LDA predicts that polar o-Hf$_{0.5}$Zr$_{0.5}$O$_{2}$ with 3.12% of the cations replaced by Ge (zero stress, single Zr$_{16}$Hf$_{15}$GeO$_{64}$ SQS cell, homogeneous polarization switching with polar and spacer layers interchanged) (remark: the same calculation in r2SCAN+rVV10 missed its lab check; another path to the same state is lower; real films switch at far lower fields) has an intrinsic coercive field for forward switching, from the steepest slope of the energy path of 19.1 MV/cm and an E$_{c}$,int from the path's maximum slope, backward direction of 19.1 MV/cm.